Simulation summary

Crystal	System	Functional	Remark	Harmonic frequency [cm^-1]
amorphous SiO₂ surface with 4.1 OH groups per nm²	band of the O-H stretch of OH bonded to Si (one mode per cell) at the reacting site before the step (O)2Hf(NEtMe)2* + H2O → (O)2Hf(NEtMe)(OH)* + HNEtMe (earlier: Hf(NEtMe)4 binds at O-H and loses NEtMe as HNEtMe, then the grafted group loses NEtMe as HNEtMe to another O-H), 1.5 nm² cell	rev-vdW-DF2	such values missed their lab check in r2SCAN+rVV10; one small patch, and a learned potential made the glass	3700